{"formula": "cubic NiPt3Cu12", "sg": "Im-3m", "xc": "r2SCAN meta-GGA", "density [g/cm³]": 11.95, "mean distance to the nearest neighbour [Å]": 2.552, "lattice constant a [Å]": 7.313, "mean distance from Pt to its 12 nearest neighbours [Å]": 2.600, "mean distance from Ni to its 12 nearest neighbours [Å]": 2.544}
{"formula": "Ag7AuAl6", "sg": "Amm2", "xc": "DFT (PBEsol)", "density [g/cm³]": 8.209, "mean distance to the nearest neighbour [Å]": 2.698, "lattice constant a [Å]": 4.787, "lattice constant b [Å]": 4.788, "lattice constant c [Å]": 19.66, "mean distance from Au to its 10 nearest neighbours [Å]": 2.800}
{"formula": "tetragonal BaCa3Sr2Fe2O12", "sg": "P-4", "xc": "DFT (PBEsol)", "density [g/cm³]": 4.614, "mean distance to the nearest neighbour [Å]": 2.015, "lattice constant a [Å]": 5.607, "lattice constant c [Å]": 8.430, "mean distance from Ba to its 12 nearest neighbours [Å]": 2.966, "mean distance from Ca to its 12 nearest neighbours [Å]": 2.891}
{"formula": "orthorhombic Ag3Pd3Cd2", "sg": "Fmmm", "xc": "r2SCAN meta-GGA", "density [g/cm³]": 10.71, "mean distance to the nearest neighbour [Å]": 2.821, "lattice constant a [Å]": 7.756, "lattice constant b [Å]": 8.198, "lattice constant c [Å]": 8.467, "mean distance from Ag to its 12 nearest neighbours [Å]": 2.879}
{"formula": "monoclinic Al3GaTeSeS2", "sg": "Cm", "xc": "r²SCAN+D3(BJ)", "density [g/cm³]": 3.553, "mean distance to the nearest neighbour [Å]": 2.407, "lattice constant a [Å]": 16.45, "lattice constant b [Å]": 3.741, "lattice constant c [Å]": 6.454, "β of the conventional cell [°]": 97.34}
{"formula": "monoclinic Cu3SbTe3Se", "sg": "Cm", "xc": "DFT (PBEsol)", "density [g/cm³]": 6.207, "mean distance to the nearest neighbour [Å]": 2.471, "lattice constant a [Å]": 8.402, "lattice constant b [Å]": 8.384, "lattice constant c [Å]": 7.215, "β of the conventional cell [°]": 125.4}
{"formula": "SnSiGe2Se8", "sg": "C2", "xc": "HSE06 hybrid DFT", "density [g/cm³]": 4.352, "mean distance to the nearest neighbour [Å]": 2.342, "lattice constant a [Å]": 8.566, "lattice constant b [Å]": 9.572, "lattice constant c [Å]": 8.597, "β of the conventional cell [°]": 90.05}
{"formula": "monoclinic Tl3InSc4O8", "sg": "Pm", "xc": "HSE06 hybrid DFT", "density [g/cm³]": 5.964, "mean distance to the nearest neighbour [Å]": 2.117, "lattice constant a [Å]": 5.575, "lattice constant b [Å]": 6.127, "lattice constant c [Å]": 8.442, "β of the conventional cell [°]": 90.67}
{"formula": "TaSn3Te6Se2", "sg": "Pm", "xc": "r²SCAN+rVV10", "density [g/cm³]": 6.516, "mean distance to the nearest neighbour [Å]": 2.798, "lattice constant a [Å]": 7.171, "lattice constant b [Å]": 3.900, "lattice constant c [Å]": 13.31, "β of the conventional cell [°]": 90.88}
{"formula": "monoclinic Mn4Fe4PdPtNi2", "sg": "Cm", "xc": "DFT (PBEsol)", "remark": "doubtful", "density [g/cm³]": 10.41, "mean distance to the nearest neighbour [Å]": 2.455, "lattice constant a [Å]": 7.148, "lattice constant b [Å]": 7.146, "lattice constant c [Å]": 5.672, "β of the conventional cell [°]": 108.4}
{"formula": "LaPd4Al2", "sg": "I4/mmm", "xc": "r2SCAN meta-GGA", "density [g/cm³]": 8.459, "mean distance to the nearest neighbour [Å]": 2.734, "lattice constant a [Å]": 6.685, "lattice constant c [Å]": 5.434, "mean distance from Al to its 10 nearest neighbours [Å]": 2.752}
{"formula": "AlIn3Ga6P10", "sg": "P1", "xc": "HSE06 hybrid DFT", "density [g/cm³]": 4.173, "mean distance to the nearest neighbour [Å]": 2.389, "lattice constant a [Å]": 6.841, "lattice constant b [Å]": 6.844, "lattice constant c [Å]": 10.48, "mean distance from In to its 4 nearest neighbours [Å]": 2.525}
{"formula": "trigonal ZrW2Te6", "sg": "P-31m", "xc": "r²SCAN+rVV10", "density [g/cm³]": 8.239, "mean distance to the nearest neighbour [Å]": 2.771, "lattice constant a [Å]": 6.368, "lattice constant c [Å]": 7.028, "mean distance from W to its 6 nearest neighbours [Å]": 2.762}
{"formula": "orthorhombic CoAg2Al2", "sg": "Fmmm", "xc": "DFT (PBEsol)", "density [g/cm³]": 7.226, "mean distance to the nearest neighbour [Å]": 2.735, "mean distance from Ag to its 12 nearest neighbours [Å]": 2.760}
{"formula": "tetragonal Li2Mg2BiAs", "sg": "P-4m2", "xc": "DFT (PBEsol)", "density [g/cm³]": 4.288, "mean distance to the nearest neighbour [Å]": 2.749, "mean distance from As to its 8 nearest neighbours [Å]": 2.738, "mean distance from Bi to its 8 nearest neighbours [Å]": 2.851}
{"formula": "HfTi3Ni4Si4", "sg": "P-43m", "xc": "DFT (PBEsol)", "density [g/cm³]": 6.426, "mean distance to the nearest neighbour [Å]": 2.397, "lattice constant a [Å]": 5.571, "mean distance from Ti to its 4 nearest neighbours [Å]": 2.397, "mean distance from Hf to its 4 nearest neighbours [Å]": 2.461}
{"formula": "monoclinic Zr2PtGeSi", "sg": "C2/m", "xc": "r2SCAN meta-GGA", "density [g/cm³]": 9.090, "mean distance to the nearest neighbour [Å]": 2.581, "lattice constant a [Å]": 10.33, "lattice constant b [Å]": 3.968, "lattice constant c [Å]": 9.654, "β of the conventional cell [°]": 118.0}
{"formula": "Y4Al3FeI4", "sg": "Cm", "xc": "rev-vdW-DF2", "density [g/cm³]": 4.781, "mean distance to the nearest neighbour [Å]": 2.845, "lattice constant a [Å]": 23.77, "lattice constant b [Å]": 4.188, "lattice constant c [Å]": 7.326, "β of the conventional cell [°]": 107.8}
{"formula": "CdCoO2", "sg": "P4/mmm", "xc": "DFT (PBEsol)", "density [g/cm³]": 7.444, "mean distance to the nearest neighbour [Å]": 2.226, "mean distance from Cd to its 6 nearest neighbours [Å]": 2.247, "mean distance from Co to its 6 nearest neighbours [Å]": 2.247}
{"formula": "monoclinic Mg4Ti2SiGeN8", "sg": "Pm", "xc": "HSE06 hybrid DFT", "density [g/cm³]": 3.602, "mean distance to the nearest neighbour [Å]": 1.878, "lattice constant a [Å]": 5.091, "lattice constant b [Å]": 6.425, "lattice constant c [Å]": 5.718, "β of the conventional cell [°]": 90.01}
{"formula": "orthorhombic NiPt2AgCu4", "sg": "Pmm2", "xc": "r2SCAN meta-GGA", "density [g/cm³]": 12.82, "mean distance to the nearest neighbour [Å]": 2.542, "lattice constant a [Å]": 2.692, "lattice constant b [Å]": 7.418, "lattice constant c [Å]": 5.263, "mean distance from Ni to its 12 nearest neighbours [Å]": 2.604}
{"formula": "Pd2As3N", "sg": "P21", "xc": "r2SCAN meta-GGA", "density [g/cm³]": 7.713, "mean distance to the nearest neighbour [Å]": 2.177, "lattice constant a [Å]": 5.758, "lattice constant b [Å]": 5.791, "lattice constant c [Å]": 5.833, "β of the conventional cell [°]": 91.39}
{"formula": "Ti4Co3Ni", "sg": "Amm2", "xc": "r2SCAN meta-GGA", "density [g/cm³]": 6.737, "mean distance to the nearest neighbour [Å]": 2.418, "lattice constant a [Å]": 4.027, "lattice constant b [Å]": 2.977, "lattice constant c [Å]": 17.56, "mean distance from Co to its 11 nearest neighbours [Å]": 2.635}
{"formula": "orthorhombic Ta6NbWC4N4", "sg": "Fmm2", "xc": "r2SCAN meta-GGA", "density [g/cm³]": 13.85, "mean distance to the nearest neighbour [Å]": 2.219, "lattice constant a [Å]": 5.743, "lattice constant b [Å]": 5.952, "lattice constant c [Å]": 20.58, "mean distance from Nb to its 6 nearest neighbours [Å]": 2.242}